DFT results

compound, space group, method, energy of mixing from Na2H4BO4Cl and Na2H4InO4Cl in the P4/nmm structure [meV/atom]
Na4H8InBO8Cl2, P-4m2, mBEEF, 0.714